Calculated properties

With r2SCAN, we obtain for hexagonal In(IO₃)₃ (P6₃) (temp. 600 K) a 100 × F_cubic/F_harmonic at classical thermal displacements of 23, a 4ph percentage of the scattering rate of heat-carrying modes of 32 and a percentage contribution of tunneling to thermal conductivity of 64.

With r2SCAN, we obtain for orthorhombic Er₂B₂O₅Cl₂ (Pbam) a root-mean-square displacement of Er along one axis at 0 K of 0.033 angstrom, a root-mean-square displacement of B along one axis at 0 K of 0.055 angstrom, a root-mean-square displacement of O along one axis at 0 K of 0.061 angstrom and a root-mean-square displacement of Cl along one axis at 0 K of 0.074 angstrom.

Calculations on rhombohedral ordered CaSe₀.₅S₀.₅ (R-3m) with r2SCAN yield a hole Fröhlich polaron binding energy of 68 meV and an electron Fröhlich polaron binding energy of 57 meV.

With r2SCAN, we obtain for triclinic Ba₄Ti₁₁O₂₆ (P1) (remark: signs depend on the cell's orientation) a piezoelectric charge constant (d21) of -4.3 pC/N, a piezoelectric charge constant (d22) of 3.3 pC/N, a piezoelectric charge constant (d23) of -0.1 pC/N, a piezoelectric charge constant (d24) of -7.0 pC/N, a piezoelectric charge constant (d25) of -0.3 pC/N and a piezoelectric charge constant (d26) of -0.2 pC/N.